In$_2$MgSiN$_4$ (space group I$\bar{4}$2m); SevenNet-0 (machine-learned potential); second-order elastic constant C$_{44}$ 95.19 GPa; Voigt-Reuss-Hill Poisson ratio ν$_{VRH}$ 0.294; longitudinal acoustic velocity (polycrystalline average) 6.555 km s⁻¹; polycrystalline shear wave velocity 3.540 km s⁻¹; θ$_D$ from elastic constants 494.7 K
Fe$_3$Ir$_4$Si (iron iridium silicide) (space group I4/mmm); PET-OMat-S (machine-learned potential) (remark: not the ground state); second-order elastic constant C$_{44}$ 103.7 GPa; Voigt-Reuss-Hill Poisson ratio ν$_{VRH}$ 0.333; longitudinal acoustic velocity (polycrystalline average) 3.937 km s⁻¹; polycrystalline shear wave velocity 1.970 km s⁻¹; θ$_D$ from elastic constants 278.0 K